First-principles data

[rev-vdW-DF2//r²SCAN+rVV10] clean Si(111)-2×2 adatom surface, neutral S atom on Si's site, in-plane supercell area 1.54 nm² (remark: r2SCAN+rVV10 missed its lab check; includes a rearrangement of the surface): E_seg (layer 6 → layer 1, site beneath an adatom), negative if favorable = -1.50 eV, segregation energy L6 → L1 (3-fold), negative = favourable = -1.98 eV, segregation energy, 6th atomic layer → 2nd atomic layer (negative = favourable) = -1.04 eV, E(layer 3) − E(layer 6) = -0.78 eV